Calculations on MnCoFe2 [#12] with DFT-r2SCAN yield a net magnetic moment μ of 2.52 Bohr magnetons per atom.